Computed values

HSE06 run on cubic La2O3 in Ia-3, interstitial Ru (remark: a lower state may be missing; less sure for a partly filled d or f shell; r2SCAN misplaces the host's 4f levels; the host's gap may be too narrow; this method missed its lab check) finished: transition level ε(+/0) measured from the VBM = 3.74 eV, transition level ε(+/0) measured down from the CBM = 1.20 eV
r2SCAN run on 3C-SiC, defect pair of carbon on the silicon site and nitrogen replacing carbon (C_{Si}–N_{C}), lowest formation energy configuration for each q (remark: not checked against measurements) finished: transition level ε(+/0) measured from the VBM = 1.33 eV, d(E_T − E_V)/dp, +1/0 level = 6 meV/GPa, pressure dependence of the (+1/0) level depth below E_C, d(E_C − E_T)/dP = -9 meV/GPa
HISS run on C in Fd-3m, W on C's site, net spin 1 μB at charge -1 and 0 μB at charge -2, in a metastable form at charge -1 (remark: this method missed its lab check) finished: transition level ε(-/2-) measured from the VBM = 3.59 eV, transition level ε(-/2-) measured down from the CBM = 2.43 eV
HSE06 run on w-AlN, defect pair of zinc replacing aluminum and zirconium replacing aluminum (Zn_{Al}–Zr_{Al}), lowest formation energy configuration for each q (remark: its two charges lie on unlike sites or axes; not checked against measurements) finished: transition level ε(0/-) measured from the VBM = 5.03 eV, d(E_T − E_V)/dp, 0/-1 level = 8 meV/GPa, pressure dependence of the (0/-1) level depth below E_C, d(E_C − E_T)/dP = 35 meV/GPa
DD-RSH-CAM run on anosovite-type Ta3N5, rhodium replacing tantalum (Rh_{Ta}), 8f position, CN = 6 (N), average neighbour distance 2.09 Å (remark: less sure for a partly filled d or f shell; a charge may not be stable) finished: transition level ε(4+/3+) measured from the VBM = 0.63 eV, transition level ε(4+/3+) measured down from the CBM = 1.68 eV, transition level ε(3+/2+) measured from the VBM = 0.69 eV, transition level ε(3+/2+) measured down from the CBM = 1.62 eV
G₀W₀@r²SCAN + r²SCAN relaxation energies run on magnesium zinc selenide (MgZn7Se8) in F-43m, carbon replacing magnesium (C_{Mg}), atomically ordered alloy (remark: the host's gap may be too narrow; not converged with the cell's size; not checked against measurements) finished: transition level ε(2+/+) measured from the VBM = 1.23 eV, transition level ε(+/0) measured from the VBM = 1.60 eV
r²SCAN with HSE06 band edges run on magnesium zinc oxide (MgZnO2) in Pmc2_1, bismuth replacing zinc (Bi_{Zn}), atomically ordered alloy (remark: spin-orbit coupling matters here, and is left out; a charge may not be stable; an unsure finite-size correction; the host's gap may be too narrow) finished: transition level ε(3+/2+) measured from the VBM = 0.19 eV, transition level ε(3+/2+) measured down from the CBM = 3.67 eV
DD-r²SCAN run on zircon-type ZrSiO4, nitrogen replacing oxygen (N_{O}), net magnetization 0 μB (q = +5), 1 μB (q = +4), metastable geometry for q = +4 (remark: it has rearranged away from the named sites; the same atoms are lower as another defect; an unsure charge correction) finished: transition level ε(5+/4+) measured from the VBM = 2.65 eV, transition level ε(5+/4+) measured down from the CBM = 5.03 eV
PBEsol on r²SCAN geometries run on an extra Ru atom in amorphous WO3, mean over cells' lowest sites (remark: not checked against measurements; a learned potential made the glass; this method may prefer other sites) finished: transition level ε(3+/2+) measured from the VBM = 1.42 eV
HSE06 on r²SCAN geometries run on Fe atom dissolved interstitially in amorphous Si3N4, averaged over the lowest-energy site in each cell (remark: not checked against measurements; a learned potential made the glass; the guest binds to a flaw of the glass in some cells; charge or spin leaves the guest in some cells; inside a band) finished: transition level ε(3+/2+) measured from the VBM = -0.04 eV
DD-RSH-CAM run on rhombohedral perovskite LaAlO3, ruthenium in an interstitial position (Ru_{i}) (remark: a lower state may be missing; less sure for a partly filled d or f shell; r2SCAN misplaces the host's 4f levels; the carriers may be the host's own; a charge may not be stable; the host's gap may be too wide; this method missed its lab check) finished: transition level ε(5+/4+) measured from the VBM = 0.51 eV, transition level ε(5+/4+) measured down from the CBM = 5.91 eV
r²SCAN+rVV10 with HSE06 band edges run on magnesium cadmium telluride (Mg3CdTe4) in P-43m, silicon replacing cadmium (Si_{Cd}), atomically ordered alloy (remark: spin-orbit coupling matters here, and is left out; a charge may not be stable; the host's gap may be too narrow) finished: transition level ε(0/-) measured from the VBM = 2.68 eV, transition level ε(0/-) measured down from the CBM = 0.07 eV
DD-r²SCAN run on cubic Y2O3 in Ia-3, interstitial O, net spin 0 μB at charge 0 and 1 μB at charge -1, in a metastable form at charge 0 (remark: one charge is never the lowest (negative U)) finished: transition level ε(0/-) measured from the VBM = 2.87 eV, transition level ε(0/-) measured down from the CBM = 3.95 eV
HISS run on β-Si3N4, defect pair of aluminum replacing silicon and oxygen replacing nitrogen (Al_{Si}–O_{N}), N sublattice position coordinated by 3 Si atoms, mean separation 1.73 Å, total spin magnetization 1 μB (charge state -1), 0 μB (charge state -2) (remark: one charge is never the lowest (negative U); the pair isn't bound at some charges; this method missed its lab check) finished: transition level ε(-/2-) measured from the VBM = 4.85 eV, transition level ε(-/2-) measured down from the CBM = 1.77 eV
HSE06 run on wurtzite ZnO, defect pair of nitrogen replacing oxygen and sulfur replacing oxygen (N_{O}–S_{O}), lowest formation energy configuration for each q (remark: its two charges lie on unlike sites or axes; not checked against measurements) finished: transition level ε(0/-) measured from the VBM = 1.67 eV, d(E_T − E_V)/dp, 0/-1 level = 0 meV/GPa, pressure dependence of the (0/-1) level depth below E_C, d(E_C − E_T)/dP = 16 meV/GPa
r²SCAN+rVV10 with HSE06 band edges run on magnesium zinc selenide (MgZnSe2) in P-4m2, titanium replacing magnesium (Ti_{Mg}), atomically ordered alloy (remark: less sure for a partly filled d or f shell; the host's gap may be too narrow; this method missed its lab check) finished: transition level ε(2+/+) measured from the VBM = 0.90 eV, transition level ε(2+/+) measured down from the CBM = 2.05 eV, transition level ε(+/0) measured from the VBM = 1.91 eV, transition level ε(+/0) measured down from the CBM = 1.03 eV